HSE06 predicts that Sn4Se3Te (space group Pm) has a theoretical min. direct gap of 1.110 eV. HSE06 gives Li2HgGeS2Se2 (space group Fmm2) (biaxially strained by +1% in the (001) plane) a theoretical min. direct gap of 2.080 eV, an E_strained − E_unstrained of 0.883 meV/atom and an average of the two in-plane principal stresses (tension taken as positive) of 0.609 GPa. r2SCAN+rVV10 gives Cu2MoSe4 (space group I-42m) ([100], [001] shear strain component = +2.4%) a theoretical min. direct gap of 1.247 eV. PBEsol gives SnPb3STe3 (space group P3m1) a theoretical min. direct gap of 0.554 eV. rVV10 gives C18H18Cl2N2O2 (space group P-1) (under biaxial strain of -3% in the (010) plane, other dimensions fixed) a theoretical min. direct gap of 2.673 eV. HSE06 gives NaInAsH (space group P63mc) a theoretical min. direct gap of 1.652 eV. GW (G0W0@PBEsol) predicts that BaPbAg2Te2F2 (space group P4mm) has a theoretical min. direct gap of 1.616 eV. SOGGA gives HgBe4Se2Te3 (space group R3m) a theoretical min. direct gap of 0.172 eV. HSE06 predicts that Al2SSeTe (space group Cm) (at the lattice parameters of Ga2SSeTe) has a theoretical min. direct gap of 2.207 eV, a G_H of 19.03 GPa, a Hill-averaged Young's modulus of 46.53 GPa, a Poisson's ratio (Voigt–Reuss–Hill average) of 0.223, a longitudinal wave speed c_L in a polycrystal of 3.840 km s⁻¹ and a transverse acoustic velocity v_T in polycrystalline form of 2.294 km s⁻¹. SOGGA11-X predicts that Ga2BPAs2 (space group Imm2) (biaxially strained by +1% in the (001) plane) has a theoretical min. direct gap of 3.169 eV. optB88-vdW gives GeSb4STe6 (space group P-3m1) a theoretical min. direct gap of 0.303 eV. PBEsol gives full-Heusler TiFe2Ge (remark: doubtful: the gap is so narrow that the bands may be crossed or inverted) a theoretical min. direct gap of 0.136 eV. evGW@r2SCAN gives Y2CN2O2 (space group P63/mmc) a theoretical min. direct gap of 5.836 eV. HSEsol gives MgCd2ZnTe4 (space group P-42m) a theoretical min. direct gap of 2.005 eV and an orientationally averaged effective hole mass (harmonic average) of 0.270 m0. r2SCAN gives In3GaPAs3 (space group Cm) (biaxially strained by -1% in the (001) plane) a theoretical min. direct gap of 0.320 eV. LDA predicts that HfZr3S3Se5 (space group Cm) ([010], [100] shear strain component = +1.5%) has a theoretical min. direct gap of 0.407 eV. PBEsol predicts that NaAuO2 (space group Cmcm) has a theoretical min. direct gap of 1.421 eV. HSE06 predicts that Si2H7NS (space group Cc) has a theoretical min. direct gap of 4.031 eV. LDA predicts that SnGeSeTe (space group R3m) (-1% biaxial strain in the (10-10) plane) has a theoretical min. direct gap of 0.367 eV. GW (G0W0@HSE06) gives Ti3Pt4Bi4 (space group I-42m) (biaxially strained by -2% in the (100) plane) a theoretical min. direct gap of 1.383 eV. HSE06 predicts that CdHg2ZnTe4 (space group P-4m2) has a theoretical min. direct gap of 0.755 eV, a G_H of 16.97 GPa, a Hill-averaged Young's modulus of 44.86 GPa, an elastic tensor component C11 of 68.80 GPa, an elastic tensor component C12 of 21.90 GPa and an elastic tensor component C13 of 34.95 GPa. PBEsol gives RbYbS2 (space group P63/mmc) (remark: 4f levels left out) a theoretical min. direct gap of 2.955 eV. HSE06 predicts that NiPdSn2O8 (space group Imm2) (remark: doubtful) has a theoretical min. direct gap of 1.186 eV. HSE06 predicts that ZnAl2S2TeSe (space group P1) has a theoretical min. direct gap of 3.196 eV and a median optical transition energy E_med of 6.824 eV.